Simulation summary

When Sr on Zr's site next to Ta on Zr's site in monoclinic ZrO2 [P21/c] (charge 0, spin 1/2, about C1 symmetry, nucleus: Zr with 7 O at 2.04 to 2.31 Å, 3.91 Å from the atom with the most spin) is calculated with PBEsol on HSE06 geometries (remark: this charge is never the stable one; the sign means little, as η is near 1), the quadrupole interaction constant eQV_zz/h for zirconium-91 is 22.9 MHz.